{"formula": "CaTaN₂", "sg": "R3̄m", "case": "(101̄4) slab, sites: 2", "xc": "the study of adsorption in the RPA (on RPBE's orbitals and structures)", "ΔE_RPA(top − best non-top site) for CO [eV]": 0.29}
{"formula": "CdZn₁₉Sn₂₀N₄₀", "sg": "P4̄", "xc": "HSE06", "bandgap calculated with spin–orbit coupling (SOC) [eV]": 1.12, "ρ_calc [g cm⁻³]": 6.59, "energy above the convex hull of competing phases [meV per atom]": 55}
{"formula": "Ir2AgAs2Cl", "sg": "I4/mmm", "xc": "r2SCAN", "ΔEf [eV atom⁻¹]": -0.40}
{"formula": "Na2CdSiS4", "sg": "I-42m", "xc": "HSE06", "computed Eg [eV]": 2.95}
{"formula": "TiBe₃", "sg": "R3̄m", "case": "(112̄6) slab", "xc": "r2SCAN+rVV10", "surface energy [J/m^2]": 2.80}
{"formula": "InAs₃O₉", "sg": "P6̄c2", "case": "(101̄1) slab", "xc": "r2SCAN", "remark": "perhaps lowered by a distortion", "surface energy [J/m^2]": 0.69}
{"formula": "Bi₄Se₃S₃", "sg": "Pmc2₁", "xc": "r2SCAN+rVV10", "Eb (hydrogenic donor) [meV]": 2.4, "effective donor Bohr radius aD [Å]": 48.0, "static relative permittivity εr screening a point charge": 61.3}
{"formula": "VSbO₅", "sg": "P1̄", "xc": "r2SCAN", "net spin moment [μ_B/atom]": 0.00}
{"formula": "Mg₇Ge₉O₂₄", "sg": "R3", "xc": "r2SCAN", "ΔEf [eV atom⁻¹]": -2.19}
{"formula": "Au₄Al₃", "sg": "I4/mmm", "xc": "r2SCAN", "atomic volume [Å³/atom]": 16.4}
{"formula": "NaCaC₃", "sg": "I2₁3", "xc": "a learned potential, on a structure that the potential relaxed and DFT didn't", "equilibrium volume V0 from ML force field relaxation only (no DFT relaxation) [Å³/atom]": 15.47, "MLIP formation energy (MLIP-relaxed structure, no DFT relaxation) [eV atom⁻¹]": -0.004, "machine-learned force field energy above the hull of competing phases (MLFF-optimised geometry, not optimised by DFT) [meV per atom]": 115}
{"formula": "Ag₉Au₁₇Te", "sg": "Imm2", "xc": "r2SCAN", "atomic volume [Å³/atom]": 17.8}
{"formula": "KSrPtIrO6", "sg": "P21/m", "xc": "r2SCAN", "net spin moment [μ_B/atom]": 0.00}
{"formula": "Dy2Pd2O7", "sg": "Fd-3m", "xc": "HSE06", "remark": "4f levels left out", "computed minimum vertical gap between the valence and conduction bands [eV]": 2.94}
{"formula": "MgInAlSiO₆", "sg": "R3", "xc": "r2SCAN", "shear modulus μ [GPa]": 125, "modulus of elasticity [GPa]": 313}
{"formula": "MgBeSi₂C₃", "sg": "P6₃/mmc", "xc": "r2SCAN", "shear modulus μ [GPa]": 164, "modulus of elasticity [GPa]": 380}